Calculated properties

When oxygen in-diffusion at Pd(111) (O coverage 1.7 atoms/nm², from the most stable surface site to the most stable subsurface site up to 2.15 Å deep) is calculated with rev-vdW-DF2, the overall barrier (without zero-point energy) is 2.29 eV, the zero-point correction to the barrier is -0.02 eV and the rate prefactor (300 °C) is 7.4e+12 s⁻¹.

We ran RPBE on rescaled rev-vdW-DF2 geometries on H migration toward the Al/Sc-terminated (111) face of Al3Sc from just beneath it (1.1 H/nm², most stable site at 2.15–4.3 Å depth → most stable site at depth ≤ 2.15 Å) (remark: not checked against measurements) and found that its overall barrier (without zero-point energy) is 0.10 eV.